Calculated properties

1. CrK₂Cl₄ [Cmce, No. 64]: r²SCAN+U formation energy -1.87 eV per atom [lab value: CrK2Cl4 (phase not stated): formation enthalpy -303.6 kcal/mol, or -1.881 eV/atom]